aqueous hydrolysis of the Si-O bond of SiF3-OSi(NH2)3 (SiON cluster model) assisted by H3PO4, 3 additional explicit water molecules, 1 M etchant, associative mechanism by r2SCAN-D4/SMD//B3LYP-D4 (remark: this method missed its lab check; another of the molecules may react from a side branch more easily) -> activation free energy at 25 °C (largest rise from the reactants or any earlier minimum, on or off the pathway) 35.3 kJ mol⁻¹, log10 k (Eyring, per bond, k in s⁻¹, 25 °C, 1 M etchant) 6.6
the aqueous cleavage of the Si-O bond of Si(OSiH3)(OH)F-OSiH3 (a cluster model of SiO2) by two HF, 3 further explicit waters, etchant at 1 mol/L, its parts already together, associative path by r2SCAN-D4/SMD//B3LYP-D4 (remark: this method missed its lab check) -> free energy of activation ΔG_act (25 °C, max. rise from reactants or any prior minimum) 43.8 kJ mol⁻¹, lg(k/s⁻¹) per bond from Eyring theory at 25 °C and c(preassociated etchant) = 1 mol/L 5.1
aqueous oxidation of the Ge-Ge bond of GeH3-GeH3 (a cluster model of germanium) by H2O2 with F⁻, 1 mol dm⁻³ preassociated etchant, 3 further water molecules treated explicitly, oxidation in one elementary step by PBE0-D3(BJ)/SMD//B3LYP-D4 (remark: this method missed its lab check; ωB97M-V's barriers for Ge and SiGe are far above those from measured etch rates) -> free energy of activation ΔG_act (25 °C, max. rise from reactants or any prior minimum) 152.7 kJ mol⁻¹, lg(k/s⁻¹) per bond from Eyring theory at 25 °C and c(preassociated etchant) = 1 mol/L -14.0
the aqueous cleavage of the Ge-Si bond of Ge(OH)3-SiH3 (a cluster model of SiGe) by NH2O⁻, 3 further explicit waters, etchant at 1 mol/L, associative path by ωB97M-V/SMD//B3LYP-D4 (remark: this method missed its lab check; B3LYP-D4 and ωB97M-V disagree, so the saddle may be misplaced; ωB97M-V's barriers for Ge and SiGe are far above those from measured etch rates) -> free energy of activation ΔG_act (25 °C, max. rise from reactants or any prior minimum) 99.4 kJ mol⁻¹, log10 k (Eyring, per bond, k in s⁻¹, 25 °C, 1 M etchant) -4.6, log10 of the bimolecular Eyring rate constant per bond (L mol⁻¹ s⁻¹, 25 °C, dilute limit) -2.4
aqueous Ge–Ge hydrolysis of the germanium model cluster Ge(GeH3)(OH)2–GeH3, direct path (no adduct), 1 extra explicit water, pure water by r2SCAN-D4/SMD//B3LYP-D4 (remark: this method missed its lab check; ωB97M-V's barriers for Ge and SiGe are far above those from measured etch rates) -> free energy of activation ΔG_act (25 °C, max. rise from reactants or any prior minimum) 146.0 kJ mol⁻¹, log₁₀(k_TST/s⁻¹) per bond (pure H₂O, 25 °C) -12.8
cleavage of the Ge–Si bond by HF in water for the Ge(OH)F2-SiH3 cluster model of SiGe, 3 additional explicit water molecules, 1 M etchant, associative mechanism by LC-ωPBE-D3(BJ)/SMD//B3LYP-D4 (remark: this method missed its lab check; ωB97M-V's barriers for Ge and SiGe are far above those from measured etch rates) -> free energy of activation ΔG_act (25 °C, max. rise from reactants or any prior minimum) 194.6 kJ mol⁻¹, log10 k (Eyring, per bond, k in s⁻¹, 25 °C, 1 M etchant) -21.3
aqueous-phase reaction SiH3-SiH3 + OH⁻ (Si–Si cleavage, Si cluster model), etchant 1 mol dm⁻³, 1 additional explicit solvent water, associative mechanism by PBE0-D3(BJ)/SMD//B3LYP-D4 (remark: this method missed its lab check; with so few waters the barrier may be far off) -> free energy of activation ΔG_act (25 °C, max. rise from reactants or any prior minimum) 37.8 kJ mol⁻¹, log10 k (Eyring, per bond, k in s⁻¹, 25 °C, 1 M etchant) 6.2
HF2⁻ attack on a Ge(OGeH3)2(OH)-OGeH3 cluster representing GeO2 with Ge–O bond rupture in aqueous medium, 3 additional explicit water molecules, 1 M etchant, associative mechanism by r2SCAN-D4/SMD//B3LYP-D4 (remark: this method missed its lab check) -> free energy of activation ΔG_act (25 °C, max. rise from reactants or any prior minimum) 32.6 kJ mol⁻¹, log10 k (Eyring, per bond, k in s⁻¹, 25 °C, 1 M etchant) 7.1
H2F3⁻-mediated Si–N bond breaking in the Si(NH2)F2-N(SiH3)2 cluster model of silicon nitride in water, 3 additional explicit water molecules, 1 M etchant, associative mechanism by PBE0-D3(BJ)/SMD//B3LYP-D4 (remark: this method missed its lab check; ωB97M-V's Si-N barriers are far below those from measured etch rates) -> free energy of activation ΔG_act (25 °C, max. rise from reactants or any prior minimum) 38.4 kJ mol⁻¹, log10 k (Eyring, per bond, k in s⁻¹, 25 °C, 1 M etchant) 6.1
Ti-N bond breaking by aqueous HF etchant on surface-oxidized Ti nitride (surface cluster model TiF3-NH2), 3 additional explicit waters, etchant concentration 1 mol/L, via initial coordination of the entering group to the metal by LC-ωPBE-D3(BJ)/SMD//B3LYP-D4 (remark: this method missed its lab check; the metal has fewer neighbors than in many solids, so may react far more easily than its film; the metal may hold too few waters; ωB97M-V's barriers on metals are below measured ones) -> free energy of activation ΔG_act (25 °C, max. rise from reactants or any prior minimum) 63.4 kJ mol⁻¹, log10 k (Eyring, per bond, k in s⁻¹, 25 °C, 1 M etchant) 1.7
the aqueous cleavage of the B-O bond of B(OH)2-OSi(OH)3 (a cluster model of borosilicate glass) by HF, 2 further explicit waters, etchant at 1 mol/L, an alternative to the lowest path found, associative path by LC-ωPBE-D3(BJ)/SMD//B3LYP-D4 (remark: this method missed its lab check) -> free energy of activation ΔG_act (25 °C, max. rise from reactants or any prior minimum) 61.6 kJ mol⁻¹
OH⁻ attack on a Si(OSiH3)(OH)2-OSiH3 cluster representing SiO2 with Si–O bond rupture in aqueous medium, no additional explicit waters, 1 M etchant, associative pathway by ωB97M-V/SMD//B3LYP-D4 (remark: this method missed its lab check; with so few waters the barrier may be far off) -> free energy of activation ΔG_act (25 °C, max. rise from reactants or any prior minimum) 55.9 kJ mol⁻¹, log10 k (Eyring, per bond, k in s⁻¹, 25 °C, 1 M etchant) 3.0
oxidative attack of aqueous ClO⁻ on the Ge–Si bond of the Ge(SiH3)3–SiH3 cluster model of SiGe, 3 more waters included explicitly, 1 mol dm⁻³ etchant, oxidation proceeds stepwise by PBE0-D3(BJ)/SMD//B3LYP-D4 (remark: this method missed its lab check; only the oxidant's O transfer was searched, and its Cl transfer may be much faster; ωB97M-V's barriers for Ge and SiGe are far above those from measured etch rates) -> free energy of activation ΔG_act (25 °C, max. rise from reactants or any prior minimum) 50.6 kJ mol⁻¹, log10 k (Eyring, per bond, k in s⁻¹, 25 °C, 1 M etchant) 3.9
aqueous cleavage of the Si-O bond of Si-OH at a corner of the cage Si4O6, whose other corners bear H (a cluster model of SiO2) by OH⁻, associative pathway, second alternative to the lowest one located, 3 additional explicit waters, etchant concentration 1 mol/L by ωB97M-V/C-PCM//B3LYP-D4 (remark: this method missed its lab check) -> free energy of activation ΔG_act (25 °C, max. rise from reactants or any prior minimum) 64.6 kJ mol⁻¹
the aqueous cleavage of the Si-H bond of Si-H at a corner of a ten-atom cage cut from silicon and capped with H, as on a (111) face (a cluster model of silicon) by OH⁻ with N(CH3)4⁺, 3 further explicit waters, etchant at 1 mol/L, its parts already together, associative path by ωB97M-V/SMD//B3LYP-D4 (remark: this method missed its lab check) -> free energy of activation ΔG_act (25 °C, max. rise from reactants or any prior minimum) 70.1 kJ mol⁻¹, lg(k/s⁻¹) per bond from Eyring theory at 25 °C and c(preassociated etchant) = 1 mol/L 0.5
H2F3⁻-mediated Si–N bond breaking in the Si(NH2)F2-NHSiH3 cluster model of silicon nitride in water, 3 additional explicit water molecules, 1 M etchant, associative mechanism by LC-ωPBE-D3(BJ)/SMD//B3LYP-D4 (remark: this method missed its lab check; another path, with a much lower barrier, may be taken instead; ωB97M-V's Si-N barriers are far below those from measured etch rates) -> free energy of activation ΔG_act (25 °C, max. rise from reactants or any prior minimum) 40.2 kJ mol⁻¹, log10 k (Eyring, per bond, k in s⁻¹, 25 °C, 1 M etchant) 5.7